DFT results

SrFeSe2O8 (P-1, No. 2) was studied in r2SCAN+U, where its m*_h (∥ [110]) equals 7.4 m0.